First-principles data

1. c-Si, Cr–Al complex (Crᵢ–Al(Si)), ground-state structure at each charge state q: HSE06 relaxation volume of the defect with charge 0 12.8 Å³, slope of the defect formation energy versus biaxial strain in the (001) plane (tensile positive) for charge state 0 -98 meV/%, lowest slope of formation energy vs. tensile strain among defect orientations, uniaxial stress along [110], charge 0 -53 meV/%, rate of change of the formation energy with uniaxial-stress tensile strain along [110], q = 0, highest value over orientations -39 meV/%
2. monoclinic HfO2 [P21/c], C on O's site next to Sr on Hf's site, in its lowest form at each charge: DD-r2SCAN (remark: not checked against measurements) defect relaxation volume in charge state -1 at EF = E_VBM 17.8 Å³, ΔV_rel (q = -1, EF = EC) 16.5 Å³
3. rutile GeO₂, Tc-on-Ge substitution (TcGe), ground-state structure at each charge state q: DD-r2SCAN (remark: not checked against measurements) defect relaxation volume in charge state +1 at EF = E_VBM 4.7 Å³, ΔV_rel (q = +1, EF = EC) 13.0 Å³
4. beta-Si3N4 [P63/m], C on N's site next to Ge on Si's site, in its lowest form at each charge: r2SCAN (remark: not checked against measurements) relaxation volume of the defect with charge 0 7.9 Å³
5. Ta4N5 [I4/m], O trapped at a vacancy of N, the lowest of the inequivalent N sites, O next to 5 Ta and 1 N: r2SCAN (remark: rough, from a coarse k-mesh) relaxation volume 1.9 Å³
6. cubic Nb [Im3̄m], B at an interstitial site (Bᵢ), lowest-energy site, B coordinated by 6 Nb: r2SCAN (remark: rough, from a coarse k-mesh) relaxation volume 10.9 Å³
7. wurtzite AlN [P6₃mc], Y–Sc complex (YAl–ScAl), ground-state structure at each charge state q: HSEsol (remark: the pair may not be bound; not checked against measurements) defect relaxation volume in charge state +1 at EF = E_VBM 18.3 Å³, ΔV_rel (q = +1, EF = EC) 25.1 Å³, change in formation energy per unit tensile biaxial strain in the (001) plane for charge state +1 with the Fermi level at the valence band maximum -378 meV/%, minimum ∂E_form/∂ε over orientations, uniaxial tension along [100] with lateral relaxation, charge state +1, Fermi level at Ev -143 meV/%, formation energy change per unit tensile strain under [100] uniaxial stress, highest value over orientations, q = +1, EF at the valence band maximum -121 meV/%
8. hexagonal TaN [P6̄m2], V_Ta–I complex, I coordinated by 6 N and 8 Ta: r2SCAN (remark: rough, from a coarse k-mesh) relaxation volume 7.6 Å³
9. zinc-blende GaSb [F-43m], vacancy of Ga next to interstitial H, in its lowest form at each charge: DD-r2SCAN (remark: not checked against measurements) defect relaxation volume in charge state -2 at EF = E_VBM -11.4 Å³, ΔV_rel (q = -2, EF = EC) -57.8 Å³, change in formation energy per unit tensile biaxial strain in the (001) plane for charge state -2 with the Fermi level at the valence band maximum 45 meV/%, minimum ∂E_form/∂ε over orientations, uniaxial tension along [110] with lateral relaxation, charge state -2, Fermi level at Ev 17 meV/%, formation energy change per unit tensile strain under [110] uniaxial stress, highest value over orientations, q = -2, EF at the valence band maximum 27 meV/%
10. cubic Y₂O₃, Ni at an interstitial site (Niᵢ), at the global minimum of its migration energy profile: PBEsol (remark: not checked against measurements) defect relaxation volume in charge state +2 at EF = E_VBM 5.4 Å³, ΔV_rel (q = +2, EF = EC) 13.6 Å³
11. CuAu-I ordered In₀.₅Ga₀.₅As, vacancy–Zn complex (VAs–ZnGa), chemically ordered alloy, most stable configuration at every charge state: HSE06 (remark: not checked against measurements) relaxation volume of the defect with charge 0 -11.1 Å³, slope of the defect formation energy versus biaxial strain in the (001) plane (tensile positive) for charge state 0 79 meV/%, formation energy change per unit tensile strain under uniaxial stress along [100] (tetragonal axes), lowest value over orientations, q = 0 -28 meV/%, max ∂E_form/∂ε for uniaxial stress along tetragonal [100], tension positive, maximum taken over orientations, charge state q = 0 105 meV/%
12. α-quartz SiO₂, Ga–As complex (GaSi–AsSi), ground-state structure at each charge state q: HSEsol (remark: not checked against measurements) relaxation volume of the defect with charge 0 3.8 Å³, slope of the defect formation energy versus biaxial strain in the (001) plane (tensile positive) for charge state 0 -10 meV/%, lowest slope of formation energy vs. tensile strain among defect orientations, uniaxial stress along [100], charge 0 -18 meV/%, rate of change of the formation energy with uniaxial-stress tensile strain along [100], q = 0, highest value over orientations 15 meV/%
13. zinc blende ZnSe, vacancy on the Se sublattice (VSe), ground-state structure at each charge state q: HSE06 (remark: not checked against measurements) defect relaxation volume in charge state +2 at EF = E_VBM 24.6 Å³, ΔV_rel (q = +2, EF = EC) 47.7 Å³, change in formation energy per unit tensile biaxial strain in the (001) plane for charge state +2 with the Fermi level at the valence band maximum -81 meV/%, formation energy change per unit tensile strain under [110] uniaxial stress, q = +2, EF at the valence band maximum -41 meV/%
14. α-Al₂O₃, Hf–F complex (HfAl–FO), ground-state structure at each charge state q: DD-r2SCAN (remark: not checked against measurements) defect relaxation volume in charge state -1 at EF = E_VBM 14.9 Å³, ΔV_rel (q = -1, EF = EC) 6.8 Å³
15. hafnon (HfSiO₄), vacancy–Y complex (VO–YHf), ground-state structure at each charge state q: DD-r2SCAN (remark: not checked against measurements) defect relaxation volume in charge state +1 at EF = E_VBM 7.9 Å³, ΔV_rel (q = +1, EF = EC) 11.8 Å³, change in formation energy per unit tensile biaxial strain in the (001) plane for charge state +1 with the Fermi level at the valence band maximum -138 meV/%, minimum ∂E_form/∂ε over orientations, uniaxial tension along [100] with lateral relaxation, charge state +1, Fermi level at Ev -119 meV/%, formation energy change per unit tensile strain under [100] uniaxial stress, highest value over orientations, q = +1, EF at the valence band maximum -12 meV/%
16. 4H-SiC [P63mc], vanadium (V, which isn't a vacancy) on Si's site next to a vacancy of Si, in its lowest form at each charge: r2SCAN (remark: the spin is unsure; not checked against measurements) defect relaxation volume in charge state -3 at EF = E_VBM 6.8 Å³, ΔV_rel (q = -3, EF = EC) 5.7 Å³, change in formation energy per unit tensile biaxial strain in the (001) plane for charge state -3 with the Fermi level at the valence band maximum -160 meV/%, minimum ∂E_form/∂ε over orientations, uniaxial tension along [100] with lateral relaxation, charge state -3, Fermi level at Ev -90 meV/%, formation energy change per unit tensile strain under [100] uniaxial stress, highest value over orientations, q = -3, EF at the valence band maximum -48 meV/%